First-principles data

Calculations on the (110) ordered Hf0.5Ti0.5Te2 surface in Imma, no. 74 (8.3 Å slab) with WC yield a vacuum work function of 5.02 eV.